- Al3Hf2V [No. 194]: r2SCAN + spin-orbit coupling orbital moments (spins along c, Hf) -0.031 μB, orbital moments (spins along a, Hf) -0.035 μB